Computed values

According to r2SCAN meta-GGA, orthorhombic perovskite ScAlO3 has an average sound velocity vm of 6.13 km/s, a highest acoustic velocity v_max over all propagation directions of 10.42 km/s, a minimum sound velocity over all directions of 4.99 km/s, a polycrystalline specific acoustic impedance ρv_L of 41.6 MRayl and a Cahill–Watson–Pohl κL,min at T = 300 K of 1.68 W m⁻¹ K⁻¹.
At the r2SCAN meta-GGA level, Zr2VAl3 [P63/mmc] (remark: metallic, and in good metals electrons carry most of the heat) shows an average sound velocity vm of 4.78 km/s, a highest acoustic velocity v_max over all propagation directions of 7.15 km/s, a minimum sound velocity over all directions of 4.20 km/s, a polycrystalline specific acoustic impedance ρv_L of 34.2 MRayl and a Cahill–Watson–Pohl κL,min at T = 300 K of 1.07 W m⁻¹ K⁻¹.